First-principles data

formula & symmetry & case & functional & remark & result \\
\hline
Na₃SmBr₆ & R-3, No. 148 & - & r²SCAN & - & heat of formation -1.99 eV per atom \\
ordered Mg₀.₅Zn₀.₅S₀.₇₅Te₀.₂₅ & P3m1, No. 156 & V_Mg× defect (next to 1 S and 3 Te), 32-atom cell & HSE06 & - & computed energy separation between the highest filled and lowest empty states 0.000 eV \\
NbMoS₂Se₂ & Imm2, No. 44 & - & optB88-vdW & - & D(E) averaged from about 0.4 eV below to about 0.4 eV above EF 0.386 states/eV per atom \\
SiSSe & P2₁/c, No. 14 & freestanding sheet, 2 layers & mTASK & - & E_vac − E_CBM 2.17 eV \\
ZrCo₄Au & F-43m, No. 216 & V_Au× defect, 24-atom cell & r²SCAN & doubtful & net μ_spin per cell 23.67 μ_B \\
As₅P₃ & P1, No. 1 & - & r²SCAN+rVV10 & - & heat of formation 0.04 eV per atom \\
BaAs₂ & Pc, No. 7 & P_As defect (site 4 of 6), 1 in 24 & BEEF-vdW & doubtful: it includes the strain energy of another functional's geometry & substitutional energy 0.02 eV \\
Zr₃Nb₂N₅ (110) & C2/m, No. 12 & 12.0 Å film & WC & - & computed VBM–CBM gap 0.00 eV \\